Formula, Space group, System, Method, Remark, Result
vapor-phase conversion of SiH3OCH3 and AlH3 into SiH4 and AlH2(CH3O) by exchange of ligands, -, -, ωB97X-D3(BJ), -, "Si-H distance (new bond, first product) 1.48 angstrom; Si–H Mayer bond order in the first product (new bond) 0.96; net atomic charge of Si in the first product by Hirshfeld partitioning 0.29 e; Al-O bond length in the second product (bond formed by the reaction) 1.69 angstrom; Mayer's bond order for the new aluminum-oxygen bond in the second-listed product 1.17; charge on the aluminum centre in the second product by Hirshfeld partitioning 0.56 e"
m-HfO2, -, "S_O-Al_Hf, charge +3, on the O site with 3 Hf at 2.04 to 2.14 Å, atom: Hf with 6 O at 2.02 to 2.23 Å and 1 S at 2.68 Å, 2.3 Å from the defect", PBEsol ΔSCF on r2SCAN geometries, "such values missed their lab check, which had only other elements; the frozen core may make Hf's shifts 10 to 20% too large", Hf 4f XPS chemical shift relative to the defect-free host 0.63 eV
"12.5 cat% Ce-doped t-ZrO2 (P42/nmc) with dopants filling, one after another, neighboring cation layers normal to the polar-phase a axis", -, "stress-free, Zr28Ce4O64 cell", r2SCAN+rVV10, -, mean bond length at Zr sites 2.165 angstrom
inverse spinel Zn2SnO4, "P4122, No. 91", point defect Mg_Sn, r²SCAN, -, "number of singly occupied orbitals in the 0 charge state 0.0; number of singly occupied orbitals in the -1 charge state 1; number of singly occupied orbitals in the -2 charge state 0.0; local magnetic moment on the Mg atom in charge state -1, within its PAW sphere 0.00 μB"
the reaction Al(hfac)(CH3)2* → Al(CH3)2* + hfac* on Al/Cu-terminated η2-CuAl(001) (axes b < c < a), -, hfac: hexafluoroacetylacetonate, harmonic transition-state theory on rev-vdW-DF2, "this method missed its lab check on barriers; the path may rise further; a lower path, on which other bonds change too, may exist; only an estimate, as no saddle converged", "log10 k_fwd (s⁻¹) at 200 °C 2.4; log10 k_fwd (s⁻¹) at 300 °C 4.4; log10 k_fwd (s⁻¹) at 400 °C 5.8; log10 of the site-normalized backward rate constant in s⁻¹ at unit coverages, 300 °C 10.2; log10 of the reactive sticking probability at 300 °C 0.0"
alpha-Al2O3, "R-3c, No. 167", "point defect Pt_Al, charge -2, spin 1/2, about C1 symmetry, nucleus: Al with 6 O at 1.86 to 1.97 Å, 4.59 Å from the atom with the most spin", r2SCAN on HSE06 geometries, this charge is never the stable one; the isotropic part lacks core polarization, isotropic component of the aluminum-27 hyperfine interaction 7.29 MHz; axial part b of the aluminum-27 hyperfine interaction (A∥ = A_iso + 2b) 0.58 MHz
pristine aluminum (111) substrate, -, "surface Al atom (bonded to 9 Al, and to Cl of the adsorbate; 0.2 Å above the adsorbate-free surface's top heavy atom) beside reacted SiHCl3 (split into Cl2HSi (on Al) and Cl (on Al)), coverage 0.91 per nm²", RPBE ΔSCF on r2SCAN+rVV10 geometries, "its lab check passed, but had no case like this; other products may be lower", "Al 2p3/2 BE (vs. EF, one-point calibration to experiment) 73.00 eV; EB(Al 2p3/2) − EB(substrate Al 2p3/2) 0.36 eV"
hydroxylated α-cristobalite SiO2(101) with 4.9 single silanols per nm², -, "reaction O-Mn(C5H5)* + H2 → O-MnH* + CpH (co-reactant's ligand exchange; following O-H* + MnCp2 → O-Mn(C5H5)* + CpH; the grafted Mn is bonded to one O and one OH of the surface), 1.63 nm² cell", r2SCAN+rVV10, not checked against measurements; a second program differs on some of this step's energies; the reference surface isn't in its lowest form; the reference surface relaxed to a lower form, "energy change on going from the separated reactants to the separated products 1.20 eV; reaction energy ΔE, separated reactants → adsorbed products (before desorption) 0.41 eV; ΔE_des of the gaseous product 0.78 eV"
H interstitial near SiO2 on both polar faces of GaN, -, "1.8 Å into the amorphous SiO2 from interface 1, the Ga face, (0001), of GaN against SiO2, bonded to 1 O at charge +1, bonded to 1 Si at charge -1, Fermi level at the VBM of GaN, against H2 molecules", HSE, "one site in one model; includes a wider rearrangement of the stack; the H stays a proton, with its electrons on the stack's own atoms; not checked against measurements", formation energy for a defect charge of 0 1.54 eV
amorphous In-Ga oxide (In:Ga = 3:1), -, "In atom (bonded to 6 O; 3.58 Å from the defect) at an O vacancy holding two H (charge +2; as one H on metal and a hydroxyl; the missing O was bonded to 3 In and 1 Ga; nearest metals Ga at 2.0 Å, In at 2.1 Å, In at 2.2 Å, In at 2.4 Å and In at 3.6 Å)", LAK on r2SCAN geometries, "such values missed their lab check, which had only other elements; a learned potential made the glass; the sign means little, as η is near 1", ¹¹⁵In quadrupolar coupling constant C_Q 213 MHz
monoclinic ZrO2, -, "point defect Pd_Zr, charge -3, spin 1/2, about C1 symmetry, nucleus: Zr with 7 O at 1.96 to 2.31 Å, 3.69 Å from the atom with the most spin", HSE, not checked against measurements, CQ(⁹¹Zr) 25.0 MHz; EFG asymmetry parameter η 0.87
wurtzite GaN with 2.08% of the anions replaced by P, -, "stress-free, Ga48PN47 cell", DFT-LDA, the same calculation in r2SCAN+rVV10 missed its lab check, "basal-plane high-frequency permittivity ε∞,11, 3 ∥ c 5.79; high-frequency relative permittivity ε∞ along c 5.98"